Simulation summary

With DFT (PBEsol), we obtain for TiPb2O6 (space group P-31m, trigonal) (remark: without LO-TO splitting) a top zone-centre optical mode of 641 1/cm.
Calculations on Hf2PtAl3 (space group Cmmm) (on the lattice of Ti2PtAl3) with PET-OMat-S (machine-learned potential) (remark: without LO-TO splitting) yield a top zone-centre optical mode of 369 1/cm.
Calculations on NaMg2AlS4 (space group I-42m) (+1.2% biaxial strain in the (100) plane) with r2SCAN+D3(BJ) (remark: without LO-TO splitting) yield a top zone-centre optical mode of 446 1/cm.
With HSE06 hybrid DFT, we obtain for WO3 (space group P4/nmm) (remark: without LO-TO splitting) a top zone-centre optical mode of 1078 1/cm.